Computed values

LAK ΔSCF on r2SCAN geometries run on orthorhombic Hf0.5Zr0.5O2 sandwiched between W(001) electrodes with 6.0 additional O atoms/nm², O atom (bonded to 2 Zr at 2.10 to 2.33 Å and 2 Hf at 2.15 to 2.20 Å; 4.1 Å into the orthorhombic Hf0.5Zr0.5O2 from the electrode's outer plane that the polarization points towards) in a stack (remark: atoms' shifts narrowly missed their lab check; one small model of the interface; the stack has a lower, rebuilt form; the oxide's binding energies are probably too high) finished: O 1s CEBE (zero at EF, scale calibrated to one measured line) = 530.99 eV
HSE06 ΔSCF on r2SCAN+rVV10 geometries run on amorphous Al2O3 bearing 7.2 OH groups per square nanometer, surface O atom (bonded to H and 2 Al; donating an H bond to O; 2.5 Å below the adsorbate-free surface's top heavy atom) beside intact adsorbed BH3, adsorption density 0.90 nm⁻² (remark: its lab check passed, but had no case like this; one small patch, and a learned potential made the glass; the surface is metastable, as it has a lower form; a bond of the surface opens) finished: O 1s binding energy (referenced to the vacuum level of the adsorbate-free surface, calibrated to one measured line) = 538.05 eV, O 1s core-level shift with respect to the substrate line = 2.06 eV
CCSD(T)//ωB97X-D3(BJ) run on the gas-phase dissociation Et2S2 → CH3CH2SSCH2 + CH3, parent molecule: diethyl disulfide (remark: not checked against measurements) finished: bond dissociation energy D_0 = 3.57 eV
r2SCAN + Boltzmann transport with a constant mean free path run on Cu4MgY (F-43m), crystal structure from r2SCAN (remark: this method missed its lab check) finished: initial slope dρ_H/dB of the ordinary Hall resistivity at 295 K (negative if electron-like) = -0.773 ×10⁻¹⁰ m³/C
r2SCAN+rVV10//rev-vdW-DF2 run on CoCl on the mixed cobalt/silicon-terminated CoSi2 (110) surface (remark: the same calculation in rev-vdW-DF2 missed its lab check) finished: E_f [reference phases: Co(s), HCl(g), H2(g)] = -1.79 eV
ωB97M(2)//PBE0-D3(BJ) run on gas-phase reaction SiCl3Br → SiCl3 + Br finished: bond dissociation enthalpy (BDE) at 298 K = 385.8 kJ/mol
r2SCAN+rVV10 run on Co/Mo(110) (single adatom, 1.5% biaxial compression) (remark: not checked against measurements; functionals disagree on its spin) finished: adatom migration barrier for hopping in the most favorable direction = 0.371 eV
r2SCAN + T-matrix and Boltzmann transport run on 4H-CSi (P63mc), interstitial Fe atom (Fe_i), 4H polytype, +2 charge state, defect concentration 1×10²⁰ cm⁻³, free-carrier scattering neglected, directionally averaged (remark: this method missed its lab check on dopants that give free carriers; the defect's scattering is probably a little low) finished: reduction in lattice thermal conductivity at 300 K = 49 %, 300 K thermal resistivity rise due to defects = 2.3 m K/kW